First-principles data

monoclinic hafnium oxide [P2₁/c], complex of the nitrogen interstitial and zirconium substituting for hafnium, charge +2, C1 symmetry, atom: the defect's N, with 2 O, 1 Zr and 3 Hf as neighbours; r²SCAN; maximum eigenvalue of the atom's 3×3 on-site Hessian block (all other atoms frozen) 42.2 eV/Å²; self-force constant along the middle principal axis with the rest of the lattice frozen 29.1 eV/Å²; smallest eigenvalue of the on-site force-constant matrix with all other atoms held fixed 4.47 eV/Å²